Task: estimate the optB88-vdW//rev-vdW-DF2 result for the CH2CHCH2 adsorbate on the Co/Si-terminated CoSi(100) slab with a pre-existing Si adlayer of 13.7 atoms nm⁻² (surface cell area 1.17 nm²) (remark: the same calculation in rev-vdW-DF2 missed its lab check on clean surfaces; the surface itself rearranges; the layer rearranges into a higher form than its reference, and a lower one may exist).
Answer: formation energy relative to CH4(g) and H2(g) 1.71 eV and change in adsorbate binding energy from the clean surface (positive = weakened, negative = strengthened) -0.12 eV

Q: What does rev-vdW-DF2 give for the reaction AlH(N(CH3)2)2* → AlH(N(CH3)2)* + N(CH3)2* on Al-terminated θ-CuAl2(001) (remark: this method missed its lab check)?
A: The forward barrier Ea,fwd, referenced to the adsorbed reactant is 0.54 eV and the apparent activation energy relative to the gas-phase reactant is -2.13 eV.

Q: What does scalar-relativistic r2SCAN give for the isolated neutral Ag–Bi diatomic system (lowest-energy state found, ratio of the interatomic potential to the unscreened nuclear repulsion) (remark: not checked against measurements)?
A: The Coulomb screening function at an internuclear distance of 0.9 Å is 0.00841, the Coulomb screening function at an internuclear distance of 1 Å is 0.00596 and the Coulomb screening function at an internuclear distance of 1.1 Å is 0.00427.

Task: estimate the RPBE on r2SCAN geometries result for Rh at an Ti site in a-Ti35Al15N50 (avg. over sites) (remark: not checked against measurements; a learned potential made the glass; only 1 site gave a value; sites were chosen for an easy hop of the host's atom).
Answer: E_bind to an adjacent Ti vacancy (> 0 for attraction) -0.49 eV and ΔQ relative to Ti self-diffusion (ΔEm − Eb, vacancy mechanism, Eb > 0 for attraction) 0.71 eV

Q: What does r2SCAN on r2SCAN+rVV10 geometries give for an F atom (bonded to 2 W of the surface) of adsorbed atomic F on adsorbate-free W(110) (adsorption density 0.88 nm⁻²)?
A: The ground-state q_Bader(F) is -0.73 e, the F Bader charge (core-hole state, incl. hole charge) is -0.07 e and the adsorbate's uptake of Bader electrons in response to core ionisation (overstates the charge transfer) is 0.34.

Task: estimate the harmonic transition-state theory on optB88-vdW//rev-vdW-DF2 result for the bond scission of adsorbed CH3CH2C that gives CH3CHC* and H* on ruthenium (10-11) (remark: the same calculation in rev-vdW-DF2 missed its lab check on barriers).
Answer: log10 of the forward rate constant in s⁻¹ at 200 °C 7.8, log10 of the forward rate constant in s⁻¹ at 300 °C 8.7, log10 of the forward rate constant in s⁻¹ at 400 °C 9.3 and log10 of the backward rate constant in site⁻¹ s⁻¹ at 300 °C and unit coverages 8.2

Task: estimate the HSE06 hybrid DFT result for interstitial O near the interfaces of the HfO2/SiO2 stack on Si(110) (0.7 Å into the amorphous SiO2 from interface 3, the second interface of SiO2 with HfO2, bonded to 1 Hf + 1 O at charge 0, bonded to 3 Hf at charge -2) (remark: one site in one model; the defect moves or rebonds away from this site; its depth differs with its charge).
Answer: spin-only total magnetic moment of the supercell, charge state -2 0.00 μB, length of the shortest bond formed by the O atom, with Hf, charge state -2 2.021 angstrom and IAO-based partial atomic charge on O at total charge -2 -0.81 e

Task: estimate the rev-vdW-DF2 result for the fragmentation of adsorbed CH3CH(CH3)NC(CH2)NCH(CH3)CH3 into CH3CH(CH3)NCCH2 and CH3CH(CH3)N adspecies on Si-terminated CoSi2(111) (remark: this method missed its lab check).
Answer: forward barrier Ea,fwd, referenced to the adsorbed reactant 0.95 eV

Task: estimate the ωB97M-V/SMD//B3LYP-D4 result for the second transition state in the aqueous cleavage of the Si-O bond of SiF2-O in the ring SiF2O(SiH2O)4 (a cluster model of SiO2) by F⁻ (3 further explicit waters, etchant at 1 mol/L, associative path; at this point: Si-O forms).
Answer: WBI(Si–O_leaving) 0.65, intrinsic atomic orbital (IAO) charge on the Si center 1.97 e, leaving O atom charge (IAO) -1.02 e and WBI of the forming Si–O bond 0.07

Task: estimate the harmonic transition-state theory on RPBE//rev-vdW-DF2 result for Si(CH3)3(a) → Si(CH3)2(a) + CH3(a) on the nickel (111) surface.
Answer: log10 of the forward rate constant in s⁻¹ at 200 °C 7.0, log10 of the forward rate constant in s⁻¹ at 300 °C 7.9, log10 of the forward rate constant in s⁻¹ at 400 °C 8.5 and log10 of the backward rate constant in site⁻¹ s⁻¹ at 300 °C and unit coverages 7.5

Task: estimate the r2SCAN on HSE06 geometries result for phosphorus on the silicon site next to phosphorus on the silicon site in α-quartz silicon(IV) oxide (charge +1, spin 1/2, about C1 symmetry, nucleus: O with 1 P at 1.57 Å and 1 Si at 1.65 Å, 1.57 Å from the atom with the most spin) (remark: this charge is never the stable one).
Answer: e²qQ/h for ¹⁷O -7.46 MHz and Voronoi spin population of the atom 0.039 electrons

Q: What does B2GP-PLYP-D3(BJ)//ωB97X-D3(BJ) give for the gas-phase dissociative electron attachment e⁻ + iPr → CH3CH⁻ + CH3 (parent molecule: isopropyl radical) (remark: not checked against measurements)?
A: The minimum energy thermochemically required for the reaction at 0 K is 3.86 eV.

Task: estimate the LAK on r2SCAN geometries result for an O atom (neighbours Ga at 1.80 Å (which has 3 O), Ga at 1.86 Å (4 O), In at 2.60 Å (6 O); 2.96 Å from the defect) at an O vacancy (charge +1; the missing O was bonded to 1 In and 2 Ga; nearest metals Ga at 1.8 Å, Ga at 1.9 Å, In at 2.2 Å, Ga at 3.0 Å and Ga at 3.2 Å) in amorphous 1:4:1 indium-gallium-zinc oxide (remark: not checked against measurements; a learned potential made the glass; this form is never the stable one in HSE06).
Answer: ¹⁷O isotropic hyperfine coupling constant -31.2 MHz, ¹⁷O hyperfine coupling Axx (smallest-magnitude principal value) -17.8 MHz, intermediate-magnitude principal component of the oxygen-17 hyperfine interaction -18.2 MHz and ¹⁷O hyperfine principal value (largest in magnitude) -57.6 MHz

Q: What does r2SCAN with semicore states give for an O atom (bonded to 1 In, 2 Ga and 1 Zn at 1.93 to 2.23 Å) in amorphous 3:1:1 indium-gallium-zinc oxide (pristine, quenched model 1) (remark: such values missed their lab check; a learned potential made the glass)?
A: The ¹⁷O C_Q is -2.15 MHz.

Task: estimate the LAK on r2SCAN geometries result for an O atom (bonded to 1 In, 1 Ga and 1 Zn; 3.12 Å from the defect) at an O vacancy (charge +2; the missing O was bonded to 1 In, 1 Ga and 1 Zn; nearest metals In at 2.6 Å, Zn at 2.7 Å, Zn at 2.8 Å, Ga at 2.9 Å and In at 3.1 Å) in InGaZnO4 (amorphous, quench rate = 270 K/ps) (remark: such values missed their lab check; a learned potential made the glass; includes a lasting rearrangement of the glass).
Answer: ¹⁷O C_Q 4.67 MHz

Q: What does HSE06 hybrid DFT give for bromine on the oxygen site in monoclinic hafnium dioxide (at the O site with 3 Hf neighbors (average distance 2.08 Å), spin moment 1 μB in the +2 charge state and 0 μB in the +1 charge state) (remark: it has rearranged away from the named sites; one charge is never the lowest (negative U); such barriers missed their lab check, and real ones can be far lower)?
A: The classical activation energy for electron capture at charge +2, from the CC diagram is 2.14 eV.

Task: estimate the DD-PBE0 on HSE06 geometries result for germanium on the nitrogen site in gallium mononitride (GaN) (charge +1, spin 1, about C3v symmetry, nucleus: Ga with 3 N at 1.94 Å and 1 Ge at 2.26 Å, 2.26 Å from the atom with the most spin).
Answer: nuclear quadrupole coupling constant (NQCC) of gallium-69 -1.56 MHz and Voronoi spin population of the atom 0.000 electrons

Q: What does r2SCAN+rVV10 give for a shorted MFM stack of IrAl(110)/o-HfO2(001) (Pca21)/IrAl(110) (8 cation planes thick, CsCl-type IrAl strained to fit the film, abrupt single-domain model, polarization counted from cubic fluorite, at the interface that the polarization points toward) (remark: not checked against measurements)?
A: The number of contacts per unit area between film Hf and electrode Ir atoms is 12.7 per nm², the closest Hf(film)···Ir(electrode) contact is 2.76 angstrom, the ⟨d⟩ of Hf(film)–Ir(electrode) contacts is 3.09 angstrom, the number of contacts per unit area between film Hf and electrode Al atoms is 14.0 per nm², the closest Hf(film)···Al(electrode) contact is 2.91 angstrom and the ⟨d⟩ of Hf(film)–Al(electrode) contacts is 3.13 angstrom.

Q: What does rev-vdW-DF2 give for an ordered monolayer of the alcohol C8H18O (R-OH → RO* + H*, R = octyl, H* on a surface anion) on adsorbate-free Cu2O(111) (remark: this kind of calculation missed its lab check; a non-stoichiometric surface may be more stable; at one density or more, not every molecule is bonded to the surface; at one density or more, protons moved, so the layer isn't quite the equation's product; at one density or more, includes a rearrangement of the surface)?
A: The grafting density σ with the lower energy per molecule (tested at 3.23 and 4.84) is 3.23 molecules/nm².

Q: What does HSE06 on r2SCAN geometries give for an O atom (bonded to 2 In and 1 Zn; to 3 In and 1 Zn without the defect; 2.37 Å from the defect) at an O vacancy (charge 0; the missing O was bonded to 3 In and 1 Ga; nearest metals In at 2.0 Å, In at 2.1 Å, In at 2.3 Å, Ga at 2.6 Å and In at 3.5 Å) in amorphous 5:1:3 indium-gallium-zinc oxide (remark: such values missed their lab check; a learned potential made the glass; it may ionize in a larger cell)?
A: The ¹⁷O C_Q is 4.83 MHz.

Q: What does PBE0-D4//rev-vdW-DF2 give for solid Ti(C5H12N3)2(C5H5)Cl (C5H12N3 has SMILES CN(C)C(=[N-])N(C)C) (molecular solid, P21/c, 4 f.u. per primitive cell) (remark: the same calculation in rev-vdW-DF2 missed its lab check on differences between like compounds)?
A: The E_sub (no ZPE or thermal corrections) is 139.8 kJ/mol, the sublimation enthalpy at 298 K, estimated as the static lattice energy magnitude minus 2RT is 134.9 kJ/mol and the D4 dispersion contribution to the static sublimation energy is 144.9 kJ/mol.

Task: estimate the r2SCAN meta-GGA result for an O atom (neighbours Ga at 1.80 Å (which has 4 O), In at 2.12 Å (4 O), Zn at 2.17 Å (4 O), Zn at 2.32 Å (4 O); 2.92 Å from the defect) at an O vacancy (charge +1; the missing O was bonded to 1 In and 2 Zn; nearest metals Zn at 2.0 Å, Zn at 2.3 Å, In at 2.3 Å, Ga at 3.3 Å and Ga at 3.5 Å) in amorphous 1:1:2 indium-gallium-zinc oxide (remark: a learned potential made the glass; it may ionize in a larger cell; this form is never the stable one in HSE06).
Answer: site-projected s spin magnetisation (PAW sphere) 0.006 electrons and α minus β p-electron population in the atom's PAW sphere 0.043 electrons

Q: What does rev-vdW-DF2//r2SCAN+rVV10 give for the reaction O-H* + Ru(tmm)(CO)3 → O-Ru(CO)3(tmm·H)* (Ru(tmm)(CO)3 = tricarbonyl(trimethylenemethane)ruthenium) on amorphous Si2N2O with surface coverages of 1.7 nm⁻² for NH2, 3.4 nm⁻² for OH and 3.4 nm⁻² for NH (1.18 nm² supercell) (remark: not checked against measurements; its edge-sharing tetrahedra may be unusually reactive; one patch of a glass that a learned potential made; the slab has a lower form)?
A: The adsorbed-product state energy with respect to the isolated reactants is -0.37 eV.

Task: estimate the RPBE ΔSCF on r2SCAN+rVV10 geometries result for an S atom (bonded to 3 Ir of the surface) of adsorbed atomic S on Ir(111)-(2×2)-O (θ = 1/4, fcc sites) (adsorption density 0.98 nm⁻²).
Answer: S 2p3/2 binding energy (referenced to the Fermi level, calibrated to one measured line) 162.05 eV